Calculated properties

[r2SCAN+rVV10] TaF5/hydroxylated α-Al2O3(0001), bridging OH density 15.3 nm⁻², adsorbed without dissociation, 0.73/nm² (remark: a bond of the surface opens): shortest bond from adsorbate Ta to surface O = 2.10 Å, shortest hydrogen bond donated by surface O-H groups, H···F distance = 1.88 Å, largest adsorption-induced change in Ta-F bond length = 0.054 Å
[optB86b-vdW on r2SCAN geometries] TiN (titanium mononitride) (Fm-3m), aluminum diffusion by exchange with a vacancy, N-site substitutional–vacancy pair, vacancy also on the N site (remark: not checked against measurements; activation energies built on it missed their lab check): E_m (3D) = 2.16 eV, peak energy of the highest impurity–vacancy exchange step, measured from the most strongly bound impurity–vacancy pair = 1.26 eV
[CCSD(T)//ωB97X-D3(BJ)] the gas-phase dissociative electron attachment e⁻ + RuH2Cl2 → RuHCl2⁻ + H (remark: not checked against measurements): thermodynamic energy threshold E_thr at 0 K = -0.08 eV
[RPBE//rev-vdW-DF2] decomposition SiN(CH3)2* ⟶ N(CH3)2* + Si* over Si-terminated CoSi2(111) (remark: not checked against measurements): reaction energy at infinite separation of the adsorbed species = 0.44 eV
[HSE06-D3(BJ)//r2SCAN+rVV10] hydroxylated monoclinic ZrO2(-111), with 4.5 bridging OH per nm², reaction Ru(tmm)(CO)3 → Ru(tmm)(CO)2* + CO (Ru(tmm)(CO)3 = tricarbonyl(trimethylenemethane)ruthenium) at a full inhibitor layer of 3-hexyne (bound by hexyne + H* → C6H11*; 3.0 per nm²), less one molecule per cell,, 1.33 nm² cell (remark: not checked against measurements; the reference layer relaxed to a lower form): ΔE, separated reactants → adsorbed products = 1.11 eV
[r2SCAN molecular dynamics] F/Si(100) at a coverage of 13.5 atoms/nm² (starting from the clean p(2×2) buckled-dimer surface), one impact of a neutral 25 eV Ar atom, incident along the normal, aimed at a point 0.1 Å from the middle of the widest gap between the top atoms, on a line that passes 1.44 Å from F 0.5 Å below the top and 0.89 Å from Si 3.5 Å below the top, slab at 0 K (remark: not checked against measurements; one trajectory, not a mean): Ar kinetic energy after reflection = 0.52 eV, E_out/E_in for reflected Ar = 2.1 %, kinetic energy of the SiF2 ejected from the front = 0.81 eV, exit angle of the SiF2 ejected from the front (from the normal) = 5 degrees, rotational and vibrational kinetic energy of the SiF2 ejected from the front (as it comes clear) = 0.15 eV, outgoing angle of the reflected argon atom with respect to the surface normal = 1 degrees
[RPBE on rescaled r2SCAN geometries] Ru (ruthenium metal) (P63/mmc), free-standing 0.47 nm diameter [10-10] nanowire, periodic cell containing 6 atoms (remark: not checked against measurements): E − E_bulk per atom at 0 K = 2.107 eV per atom, (E − E_bulk)/A at 0 K (A the nominal surface area) = 2.87 J m⁻²
[HSE06 + Boltzmann transport with a constant mean free path] CrB-type HfAl (Cmcm), r2SCAN structure, axes a < c < b (remark: the same calculation in r2SCAN missed its lab check; so anisotropic that a polycrystal's value can lie far from the mean): apparent Hall density at T = 295 K based on the magnitude of the average R_H = 1.15 ×10²² cm⁻³, Hall mobility at 295 K divided by the mean free path in nm = 4.23 cm2/V·s
[PBEsol on HSE06 geometries] zinc-blende GaP (F-43m), vacancy of P, charge 0, spin 1/2, about Cs symmetry, nucleus: Ga with 3 P at 2.38 to 2.48 Å, 3.64 Å from the atom with the most spin (remark: this charge is never the stable one): Voronoi spin population of the atom = 0.126 electrons
[ωB97M-V//ωB97X-D3(BJ)] gaseous IrOBr⁺, cation of: bromooxoiridium: multiplicity of the electronic ground state = 2
[ωB97M-V/C-PCM//B3LYP-D4] the aqueous cleavage of the Si-N bond of SiH-NH at a corner of the cage Si4(NH)6, whose other corners bear H (a cluster model of silicon nitride) by F⁻, 3 further explicit waters, etchant at 1 mol/L, associative path (remark: this method missed its lab check): ΔG of the reactant complex vs. separated reactants (25 °C) = 32.2 kJ mol⁻¹, G(TS1) − G(separated reactants) for Si–F formation at 25 °C = 55.5 kJ mol⁻¹, ΔG for forming the first intermediate, an adduct, from the separate reactants at 25 °C = 32.7 kJ mol⁻¹, Gibbs energy ΔG of transition state 2 (transfer of hydrogen) relative to the infinitely separated reactants at 25 °C = 45.3 kJ mol⁻¹, free energy of intermediate 2 (an adduct) with respect to the isolated reactants at 25 °C = 35.7 kJ mol⁻¹, G(product complex) − G(separated reactants) at 25 °C = -57.6 kJ mol⁻¹
[ωB97M-V//r2SCAN+rVV10] m-ZrO2(-111) fluorinated to 18.0 F per nm², reaction ZrCl3* + F* → Zr vacancy + ZrFCl3(g) at a top Zr atom (originally bonded to already come out onto the surface, 6.4 Å from its site, and has 6 F), on a reconstructed surface, cell area 1.33 nm² (remark: not checked against measurements; the surface has many rebuilt forms, and lower ones may exist; the surface is metastable, as it has a lower form): etch product desorption energy = 2.43 eV
[HSE06 on r2SCAN geometries] heavily doped InGaZnO4 (R3m) in which 3.1×10²¹ tantalum atoms per cm³ replace 25% of the indium atoms, non-SOC calculation, crystal with distinct Ga and Zn layers, ordered array of charge-neutral dopants, undoped lattice constants from r2SCAN (remark: not checked against measurements): Fermi energy referenced to the CBM (RBA, dopant-free host, same electron density) = 2.006 eV, Fermi-level density of states N(E_F) for the same number of electrons in rigid host bands = 3.2e+21 per eV per cm³
[ωB97M-V//ωB97X-D3(BJ)] homogeneous gas reaction in which RhCl(PF3) oxidatively adds NH3 to afford RhH(NH2)Cl(PF3): Eckart tunnelling correction κ at 100 °C for the highest transition state in the singlet channel = 1.9, Eckart tunnelling correction κ at 200 °C for the highest transition state in the singlet channel = 1.5, Eckart tunnelling correction κ at 300 °C for the highest transition state in the singlet channel = 1.3, Eckart tunnelling correction κ at 400 °C for the highest transition state in the singlet channel = 1.2
[PBEsol on r2SCAN+rVV10 geometries] (Sc, W) co-doped anatase TiO2 (2 Sc_Ti + 1 W_Ti in 16 f.u.), lowest-energy config. found, stress = 0, SG P-4m2, ideal anatase axes, a ≤ b (remark: not checked against measurements; functionals give different space groups): mean Born dynamical charge of titanium in the a direction = 6.46 e, average Ti Born charge Z* parallel to b = 6.46 e, site-averaged BEC of Ti along c = 5.46 e, mean Born dynamical charge of scandium in the a direction = 4.64 e, average Sc Born charge Z* parallel to b = 4.64 e, site-averaged BEC of Sc along c = 4.36 e
[harmonic transition-state theory on rev-vdW-DF2] scission of surface-bound MoO(OH)Cl2 into surface-bound MoOCl2 and OH on Mo(321) (remark: this method missed its lab check on barriers; further bonds break past the saddle): log10 k_f(200 °C) in s⁻¹ = 8.5, log10 k_f(300 °C) in s⁻¹ = 9.3, log10 k_f(400 °C) in s⁻¹ = 9.8, log10 of the site-normalized backward rate constant in s⁻¹ at unit coverages, 300 °C = 5.1